DFT results

1. Cu₂HgSnS₃Se in Cm: r2SCAN formation enthalpy -0.37 eV atom⁻¹
2. WCuNi₆ in P4/mmm: HSE06 formation enthalpy 0.09 eV atom⁻¹
3. Ti₂Ge in I4/mcm: PBEsol formation enthalpy -0.63 eV atom⁻¹
4. Ru₂Co₅ in R-3m: r²SCAN+rVV10 (remark: doubtful: it includes the strain energy of another functional's geometry) formation enthalpy 0.13 eV atom⁻¹
5. ZrNb₂SiC₄ in R3m: PET-OMat-S (machine-learned potential) formation enthalpy -0.24 eV atom⁻¹
6. TaNb₅As₆ in Amm2: PET-OMat-S (machine-learned potential) formation enthalpy -0.63 eV atom⁻¹
7. GeSn6C in Amm2: PET-MAD-S 1.6 (machine-learned potential) formation enthalpy 0.41 eV atom⁻¹
8. VTeS in P2/m, spin-polarized, FM: LDA (remark: doubtful: it includes the strain energy of another functional's geometry) formation enthalpy -0.66 eV atom⁻¹
9. Cs3K2AuBi2 in R-3m: PBEsol+D3 (remark: doubtful: it includes the strain energy of another functional's geometry) formation enthalpy -0.41 eV atom⁻¹
10. Ti₄InSn in P-6m2: PBEsol formation enthalpy -0.29 eV atom⁻¹
11. ordered Hf₁.₅Ti₀.₅Pt₃ in Amm2: SG4 formation enthalpy -1.04 eV atom⁻¹
12. SrGaAlSe4 in P4/nbm: MACE-MPA-0 (machine-learned potential) formation enthalpy -1.17 eV atom⁻¹
13. ordered Ta₀.₅Nb₀.₅As₀.₅Sb₀.₅ in Cm: PBEsol formation enthalpy -0.38 eV atom⁻¹
14. ordered InAs₀.₅Sb₀.₅ in Aem2: MACE-MPA-0 (machine-learned potential) formation enthalpy -0.17 eV atom⁻¹
15. Pb4SnSTe4 in I4/mmm: PBEsol formation enthalpy -0.34 eV atom⁻¹
16. Sr2Ca2Bi2Se in I4/mmm: r2SCAN formation enthalpy -1.38 eV atom⁻¹
17. ZnSc4As4S in R3m: r2SCAN formation enthalpy -1.05 eV atom⁻¹
18. ZrPt2Se3Te3 in P3m1: rVV10 formation enthalpy -0.50 eV atom⁻¹
19. Hf₄PbSe₈Te₂ in P3m1: rev-vdW-DF2 formation enthalpy -0.96 eV atom⁻¹
20. Hg3GeS2Se2 in Cmmm: HSE06 (remark: doubtful: it includes the strain energy of another functional's geometry) formation enthalpy -0.06 eV atom⁻¹
21. AgSmS₂ in R-3m: PBEsol formation enthalpy -1.21 eV atom⁻¹
22. MgSn₃O₄ in I4mm: rVV10 formation enthalpy -1.67 eV atom⁻¹
23. Ba₂CdSeO₆ in Fm-3m: LDA (remark: doubtful: it includes the strain energy of another functional's geometry) formation enthalpy -2.11 eV atom⁻¹
24. K₂LiMoO₃F₃ in R3: HSE06 formation enthalpy -2.51 eV atom⁻¹